Calculated properties

With DFT (r2SCAN), we obtain for a Sc₃Ru₃BP₂(101̄0) slab (P6̄2m) (11.3 Å thick film) an average distance from each atom to its closest neighbor of 2.434 Å, a separation of the film's two opposite outermost atomic planes of 9.918 Å and a shortest nearest-neighbor distance of 2.269 Å.
With DFT (r2SCAN), we obtain for a BaMgPtGe₂(100) slab (I4̄m2) (6.6 Å thick film) an average distance from each atom to its closest neighbor of 2.741 Å, a separation of the film's two opposite outermost atomic planes of 4.898 Å and a shortest nearest-neighbor distance of 2.516 Å.